DFT results

We ran transition-state theory on ωB97M-V//r2SCAN+rVV10 on the reaction O-H* + Hf(NMe2)4 → O-Hf(NMe2)3* + HNMe2 (Hf(NMe2)4 = tetrakis(dimethylamido)hafnium) at a full inhibitor layer of iodoethane (bound by EtI → C2H5* + I*; 1.7 per nm²) on amorphous HfO2 with 6.7 OH per nm² (1.19 nm² cell, gas at 10 Pa) (remark: not checked against measurements; crowded by its periodic images; one patch of a glass that a learned potential made; other bonds change too; with estimated vibrations) and found that its log10 of the net rate per site in s⁻¹, ignoring competing reactions (150 °C) is 4.1, its log10 of the net rate per site in s⁻¹, ignoring competing reactions (250 °C) is 4.1 and its log10 of the net rate per site in s⁻¹, ignoring competing reactions (350 °C) is 4.0.
When the reaction MoO2Cl2 → MoO2Cl* + Cl* at a full inhibitor layer of trimethoxy(propyl)silane (bound by Si(nPr)(OMe)3 → SiC5H13O2* + CH2O* + ½ H2; 2.0 per nm²) on clean Mo(110) (at a gas pressure of 10 Pa, in a 1.54 nm² simulation cell) is calculated with transition-state theory on rev-vdW-DF2//r2SCAN+rVV10 (remark: not checked against measurements; from a constrained structure, not a true saddle; the adsorbed precursor is ionized, so this holds only at about one per cell; the inhibitors move aside, over an unknown barrier; the product can fall back, so it assumes a further step that takes 1 s; the top may be a constrained point on the way into the layer; with estimated vibrations), the log10 of the net rate per site in s⁻¹, ignoring competing reactions (250 °C) is 1.3, the log10 of the net rate per site in s⁻¹, ignoring competing reactions (400 °C) is 0.9 and the log10 of the net rate per site in s⁻¹, ignoring competing reactions (550 °C) is -0.9.
When the reaction Ru(EtCp)* + H2 → RuH(EtCp)* + H* (with that H on an atom that held the fragment) on amorphous WO3 with 4.1 OH per nm² (a model of tungsten's native oxide), carrying the product of O-H* + Ru(EtCp)2 → O-Ru(EtCp)* + EtCpH (at a gas pressure of 10 Pa, in a 1.46 nm² simulation cell) is calculated with transition-state theory on rev-vdW-DF2//r2SCAN+rVV10 (remark: not checked against measurements; may be too low, as electrons probably enter the slab's coarsely sampled conduction band; one patch of a glass that a learned potential made; the product can fall back, so it assumes a further step that takes 1 s), the log10 of the net rate per site in s⁻¹, ignoring competing reactions (150 °C) is -16.5, the log10 of the net rate per site in s⁻¹, ignoring competing reactions (250 °C) is -15.3, the log10 of the net rate per site in s⁻¹, ignoring competing reactions (350 °C) is -14.6 and the log10 of the net rate per site in s⁻¹, ignoring competing reactions (450 °C) is -14.0.
When the reaction MoCl5 → MoCl4* + Cl* at a full inhibitor layer of butanethiol (bound by BuSH + OH* → C4H9S* + H2O; 2.7 per nm²), less one molecule per cell, on amorphous TiO2 film surface with an areal OH density of 4.1/nm² (at a gas pressure of 10 Pa, in a 1.46 nm² simulation cell) is calculated with transition-state theory on rev-vdW-DF2//r2SCAN+rVV10 (remark: not checked against measurements; from a constrained structure, not a true saddle; one patch of a glass that a learned potential made; the product can fall back, so it assumes a further step that takes 1 s; the top may be a constrained point on the way into the layer; with estimated vibrations), the log10 of the net rate per site in s⁻¹, ignoring competing reactions (250 °C) is -3.1, the log10 of the net rate per site in s⁻¹, ignoring competing reactions (400 °C) is -5.1 and the log10 of the net rate per site in s⁻¹, ignoring competing reactions (550 °C) is -6.7.